First-principles data

Calculations on tetragonal ScZr5Ru4 in P4/mmm with DFT-r2SCAN yield a nearest-neighbour bond length d(Zr–Ru) of 2.82 Å and a nearest-neighbour bond length d(Sc–Zr) of 3.22 Å.

Calculations on cubic Co2ZnAl in Fm-3m with DFT-r2SCAN (remark: With all its spins parallel, the crystal lies 17 meV per spin above this order in r2SCAN, which is far less than in the model. So its spins don't follow the model, and none of these values can be relied on) yield a ⟨μ_spin(Co)⟩ including induced moments of 0.49 Bohr magnetons.